manganese tantalum oxide (Mn2Ta2O7) in Fd-3m by PBEsol+U (remark: not the ground state) => net magnetization 0.9 μB per atom
intermetallic Ti4Co5Ni in P4/mmm, +1% biaxial strain in the (110) plane by DFT (PBEsol) => net magnetization 0.1 μB per atom
strontium zirconium manganese oxide (Sr2ZrMnO6) in P4/mmm by DFT (PBEsol) (remark: not the ground state) => net magnetization 0.3 μB per atom
TiW in P4/mmm by DFT (PBE) (remark: doubtful) => net magnetization 0.2 μB per atom
Mn3Ru3Sn2 in P4mm, on the lattice of Mn3Co3Sn2 by r2SCAN meta-GGA => net magnetization 1.2 μB per atom
RuNi2Cu in R3m by r2SCAN+rVV10 => net magnetization 0.3 μB per atom
SrB2CrO6 in P-1 by r2SCAN meta-GGA => net magnetization 0.2 μB per atom
iridium vanadium oxide (Ir3VO6) in R3 by DFT (PBE) => net magnetization 0.2 μB per atom
WFe2Al in I4/mmm by LAK => net magnetization 0.0 μB per atom
yavapaiite-type BaMoP2O8, +1.6% biaxial strain in the (001) plane, other dimensions held by r2SCAN+rVV10 => net magnetization 0.2 μB per atom
Y3Cr5GeO14 in P3 by r2SCAN meta-GGA => net magnetization 0.7 μB per atom
titanium vanadium oxide (TiVO3) in R3c, at 5 GPa by r2SCAN meta-GGA => net magnetization 0.6 μB per atom